crystal	space group	theory	absorption of a small sphere in water (400 to 700 nm) [μm²/μm³]	absorption of a small sphere in water (700 to 1350 nm) [μm²/μm³]
shandite-type Tl2Rh3S2	-	r²SCAN	17	4.1
Al3Ca	Pmmn	r²SCAN	9.4	3.2
Ag3MgBa2	Fmmm	r²SCAN	42	6.9
VSi	P2_13	r²SCAN	14	4.8
SnGaAu2Ba	P4/nmm	r²SCAN	23	6.1
ordered Mg0.75Zn0.25Ga3	P4/mmm	r²SCAN	3.2	0.70
La2Pt3AgAs4	P-4m2	r²SCAN	15	7.3
Pt4Ca2Ge3As	P-4m2	r²SCAN	28	4.5
RhY4Te2S	P2/m	r2SCAN+rVV10	12	13
ZnPt4Sc3	P4/mmm	r²SCAN	20	7.6
La2Cu	Cmcm	r²SCAN	20	4.3
Ti2RuPt5	Pbam	r²SCAN	6.0	2.8